amorphous HfO2 with 6.7 OH per nm², reaction O-H* + HfCl4 → O-HfCl3* + HCl at a full inhibitor layer of isopropanol (bound by iPrOH + OH* → C3H7O* + H2O; 5.0 per nm²), 1.19 nm² cell | optB88-vdW//r2SCAN+rVV10 (remark: not checked against measurements; includes a rearrangement of the surface; one patch of a glass that a learned potential made; other bonds change too) | energy change of reaction from isolated reactants to adsorbed products -0.86 eV | ΔE<sub>rxn</sub> (separated reactants → separated products) -0.48 eV
methylated a-SiO<sub>2</sub> slab modeling SiOCH, bearing 2.8 Si-CH<sub>3</sub> groups and 1.4 OH groups per nm², reaction C10H23Si* + H2 → C10H24Si + H* at a full inhibitor layer of (dimethylamino)dimethyl(octyl)silane (bound by SiMe2(nOct)(NMe2) + H* → SiC10H23* + C2H7N; 0.7 per nm²), lateral cell area: 1.45 nm² | rev-vdW-DF2//r2SCAN+rVV10 (remark: r2SCAN+rVV10 missed its lab check on layers' densities and losses; one patch of a glass that a learned potential made; the slab may have a lower form) | energy change of reaction from isolated reactants to adsorbed products 0.82 eV | ΔE<sub>rxn</sub> (separated reactants → separated products) 1.65 eV | energy cost of desorbing the volatile by-product 0.83 eV
TiN(111), with a full layer of F in the places of the next N, reaction F* + HfCp(NMe2)3 → NMe2* + Hf(C5H5)F(NMe2)2 (HfCp(NMe2)3 = (cyclopentadienyl)tris(dimethylamido)hafnium), 0.93 nm² cell | r2SCAN+rVV10 (remark: not checked against measurements) | energy change of reaction from isolated reactants to adsorbed products -0.27 eV | ΔE<sub>rxn</sub> (separated reactants → separated products) 0.46 eV | energy cost of desorbing the volatile by-product 0.73 eV
clean (0001) surface of ruthenium, reaction Hf(NMe2)4 → C8H23HfN4* + H* (by C-H scission; Hf(NMe2)4 = tetrakis(dimethylamido)hafnium) at a full inhibitor layer of CF3C2H4SH (bound by CF3C2H4SH → C3H4SF3* + ½ H2; 5.7 per nm²), less one molecule per cell,, lateral cell area: 1.57 nm² | rev-vdW-DF2//r2SCAN+rVV10 (remark: not checked against measurements; a product has no bond to the surface, and might desorb; the reference layer relaxed to a lower form) | energy change of reaction from isolated reactants to adsorbed products 0.34 eV